Calculations on MnIr7 (Fm-3m) with r2SCAN yield a J<sub>s</sub> of 0.00 T and a magnitude of the spin polarisation of the Fermi-level density of states of 0.00 %. Calculations on YMn₂Ge₂ (I4/mmm) with r2SCAN yield a J<sub>s</sub> of 0.00 T and a magnitude of the spin polarisation of the Fermi-level density of states of 0.00 %. Calculations on Mn2GeI6 (P-31m) with r²SCAN+U+rVV10 yield a J<sub>s</sub> of 0.00 T and an energy of the lowest non-ferromagnetic order relative to the ferromagnetic state of -1 meV per magnetic atom. With r2SCAN, we obtain for YFeCo3B (P6/mmm) a J<sub>s</sub> of 0.00 T, a magnitude of the spin polarisation of the Fermi-level density of states of 0.00 % and an energy of the lowest non-ferromagnetic order relative to the ferromagnetic state of -8 meV per magnetic atom. Experimentally, it has a saturation moment per atom of 0.717 μB. With r2SCAN, we obtain for tetragonal Mn<sub>6</sub>AlGe (P4/mmm) a J<sub>s</sub> of 0.57 T and a magnitude of the spin polarisation of the Fermi-level density of states of 45 %.